First-principles data

compound & case & theory & remark & shortest bond length Ru-Ru [Å] & longest bond length Ru-Ru [Å] & bond length Ru-Cl (to the adsorbate) [Å] \\
\hline
O(2×2)/Ru(0001) surface with hcp-site O at 1/4 ML coverage & surface Ru atom (bonded to 9 Ru, and to Cl of the adsorbate; 1.2 Å below the adsorbate-free surface's top heavy atom; one of 3 alike) beside intact adsorbed TiCl4, coverage 0.99 per nm² & r²SCAN+rVV10 & partly dissociated, with a bond stretched by over 18%; at best metastable, as a reacted form is lower; a bond of the surface opens & 2.57 & 2.74 & 2.42 \\